According to DD-RSH-CAM, Se substituting for O in tetragonal HfO2 (remark: this charge state isn't settled) has a shortest Se–O separation, defect charge +6 of 1.70 Å, a magnitude of the Se displacement from its lattice site for defect charge +6 of 1.60 Å, a shortest Se–O separation, defect charge +2 of 1.82 Å, a magnitude of the Se displacement from its lattice site for defect charge +2 of 0.44 Å, a shortest Se–Hf separation, defect charge 0 of 2.48 Å and a magnitude of the Se displacement from its lattice site for defect charge 0 of 0.38 Å. According to HSE06 hybrid DFT, Se substituting for O in Aurivillius-phase Bi2O9SrTa2 (Cmc21) (on the 8b site with 1 Ta neighbours at a mean 1.89 Å) (remark: this charge state isn't settled) has a shortest Se–O separation, defect charge +6 of 1.71 Å, a magnitude of the Se displacement from its lattice site for defect charge +6 of 1.36 Å, a shortest Se–Ta separation, defect charge 0 of 2.48 Å and a magnitude of the Se displacement from its lattice site for defect charge 0 of 0.69 Å.